First-principles data

r2SCAN on r2SCAN+rVV10 geometries gives a surface Al atom (bonded to 3 N, and to Cl of the adsorbate; 0.1 Å below the adsorbate-free surface's top heavy atom; one of 2 alike) beside intact adsorbed Si2Cl6 on bare AlN(10-10) (coverage 1.08 per nm²) (remark: at best metastable, as a reacted form is lower) a Bader charge of Al (ground state) of 2.37 e, a Bader charge of Al (with the core hole, counting its charge) of 2.58 e and a range of the initial-state Al 2p3/2 shifts over the like atoms (highest less lowest) of 0.09 eV.